Computed values

bare Cu(111) versus amorphous SiO2 with 4.1 OH per nm², initial uptake of MoCl5 after the inhibitor pyridine (100 Pa; a layer with a one-molecule gap in each cell wherever it stays), precursor at 10 Pa by transition-state theory on rev-vdW-DF2//r2SCAN+rVV10 (no better than guessing on published processes) (remark: this method missed its lab check on sticking probabilities; first steps on ideal surfaces, not a film's selectivity; one patch of a glass that a learned potential made; the slab has a lower form; this approach missed its lab check on selectivity) -> log10 of the Cu(111)/SiO2 uptake rate ratio at 250 °C 2.0, log10 of the Cu(111)/SiO2 uptake rate ratio at 400 °C 2.5, log10 of the Cu(111)/SiO2 uptake rate ratio at 550 °C 1.9